RPBE on rescaled r2SCAN geometries predicts that an extra F atom in amorphous Ir45Ta55 (in one cell, at the most stable site, with nearby atoms Ta 2.12, Ta 2.13, Ta 2.15, Ta 2.67 Å away, without zero-point energy) (remark: not checked against measurements; a learned potential made the glass) has an E_sol (most stable site, per atom, vs. F2 gas) of -2.32 eV.
r2SCAN meta-GGA predicts that one additional N atom incorporated in an amorphous Ru72B28 matrix (single cell, most stable site, neighbours Ru 1.95, 1.97, 1.98, 1.98, 2.49 Å, no ZPE) (remark: not checked against measurements; a learned potential made the glass) has an E_sol (most stable site, per atom, vs. N2 gas) of 0.36 eV.